At the r2SCAN level, the (100) surface plane of intermetallic WRh8 (space group I4/mmm) (film 8.1 angstroms in thickness) shows a DOS near EF (about ±0.2 eV) of 1.108 states/eV per atom.

According to PBEsol, the (010) surface plane of MnCoAlB2 (manganese cobalt aluminum boride) (space group Amm2) (film 7.2 angstroms in thickness) has a DOS near EF (about ±0.2 eV) of 0.658 states/eV per atom, a spin polarization near the Fermi level of -5.41 % and a largest local spin magnetic moment μ_spin of 2.219 Bohr magnetons.

According to LDA, the (010) surface plane of intermetallic Ru3GaAl2 (space group Cmmm) (film 12.6 angstroms in thickness) has a DOS near EF (about ±0.2 eV) of 0.987 states/eV per atom.

At the MVS level, the (110) surface plane of Y8C4Bi (space group C2/m) (film 10.4 angstroms in thickness) shows a DOS near EF (about ±0.2 eV) of 0.671 states/eV per atom.

According to LDA (VWN), ScGeSe3 (space group Cmc21) has a DOS near EF (about ±0.2 eV) of 0.284 states/eV per atom.

At the PBEsol level, a (10-10)-oriented film of intermetallic PtAg5 (~13 Å thick ({11-20} of the parent hexagonal lattice), outermost Ag replaced by Au) shows a DOS near EF (about ±0.2 eV) of 0.328 states/eV per atom.

At the HSE06 level, the (100) surface plane of intermetallic V5Cr (space group Cmmm) (film 10.4 angstroms in thickness) shows a DOS near EF (about ±0.2 eV) of 0.957 states/eV per atom.

According to vdW-DF3-opt1, the (110) surface plane of intermetallic Nb3Ag2 (space group I4/mmm) (film 9.5 angstroms in thickness) has a DOS near EF (about ±0.2 eV) of 0.707 states/eV per atom.